formula	system	functional	remark	net spin moment (charge state +1) [μB]	shortest distance across the vacancy, Ga-Ga (charge state +1) [Å]
an N vacancy near the interface of pseudomorphic Al0.25Ga0.75N on GaN(0001)	3.6 Å into the GaN from interface 2, the N face, (000-1), of GaN against Al0.25Ga0.75N, at a site bonded to 4 Ga	DFT-HSE06	one site in one model	0.00	3.20